First-principles data

Within harmonic transition-state theory on r2SCAN+rVV10//rev-vdW-DF2, the surface reaction HCOOH_ads → HCOO_ads + H_ads on Ir(211) with 1.8 × 10¹⁴ cm⁻² of preadsorbed CH2CHCH2 (cell cross-section 1.09 nm^2) (remark: the same calculation in rev-vdW-DF2 missed its lab check on clean surfaces' barriers; the barrier may be too low, as DFT didn't follow the whole path) is found to have a base-10 logarithm of the forward reaction rate constant in s⁻¹ at 200 °C of 11.5, a base-10 logarithm of the forward reaction rate constant in s⁻¹ at 300 °C of 11.9, a base-10 logarithm of the forward reaction rate constant in s⁻¹ at 400 °C of 12.1 and a log10 k_b (s⁻¹ per site, unit coverages) at 300 °C of 0.0.
the transition state of the gas-phase addition Ta((CH3)3CN)(N(CH3)2)3 + SiH2Cl2 → Ta(SiH2ClNC(CH3)3)(N(CH3)2)3Cl (step 2 of 2 on the singlet surface) was studied in ωB97X-D3(BJ), where its Si–Cl distance (bond broken in the reaction) equals 2.25 angstrom, its Mayer bond order of the Si–Cl bond broken in the reaction equals 0.73, its distance between the Ta and Cl atoms that become bonded in the reaction equals 2.60 angstrom, its Mayer bond order of the Ta–Cl bond formed in the reaction equals 0.48, its distance between the Si and N atoms that become bonded in the reaction equals 1.87 angstrom and its Mayer bond order of the Si–N bond formed in the reaction equals 0.80.